[rev-vdW-DF2] Al(CH3)3(a) + MoOF4(a) → Al(CH3)3F(a) + MoOF3(a) on a Mo(110) surface (remark: the barrier may be too low, as DFT didn't follow the whole path): Mo–F distance in the transition state, breaking bond = 3.23 Å, r(Al···F) of the newly forming bond in the transition structure = 2.19 Å, ν_imag of the transition state (magnitude, slab frozen) = 79 cm⁻¹, net charge on the adsorbate at the saddle point (Bader partitioning) = -2.33 e, ΔZPE‡ (forward) = -0.03 eV
[rev-vdW-DF2] decomposition of adsorbed MoF3 to adsorbed MoF2 and adsorbed F on the silicon-terminated (10-11) face of hexagonal MoSi2 (remark: the saddle has no imaginary mode on a rigid slab; the barrier may be too low, as DFT didn't follow the whole path; the barrier may be far too high, as the path may not begin at the reactant's lowest pose; the path may not begin at the reactant's pose): Mo–F distance in the transition state, breaking bond = 2.58 Å, net charge on the adsorbate at the saddle point (Bader partitioning) = -0.83 e, ΔZPE‡ (forward) = -0.01 eV